First-principles data

According to HSE06 ΔSCF on r²SCAN geometries, an O atom (neighbours Zn at 2.08 Å (which has 4 O), In at 2.16 Å (5 O), In at 2.17 Å (3 O), In at 2.28 Å (6 O); 3.81 Å from the defect) at an O vacancy holding one H (charge -1; as H on metal; the missing O was bonded to 2 In, 1 Ga and 1 Zn; nearest metals Zn at 1.8 Å, Ga at 1.9 Å, In at 2.0 Å, In at 2.6 Å and In at 3.8 Å) in amorphous InGaZnO4 of low density (5.24 g/cm³) (remark: not checked against measurements; a learned potential made the glass; it may ionize in a larger cell; metals trap two of the electrons, and in HSE06 such forms are almost never as stable as charge +1; without the cell's charged background, about 0.2 eV higher per unit of positive charge) has an O 1s chemical shift in binding energy, referenced to the average of all O sites in the defect-free film of -0.91 eV.